Calculated properties

According to GAM, tetragonal As$_{2}$CuGa$_{3}$Te$_{2}$ (#115) has a volume of 27 Å³/atom.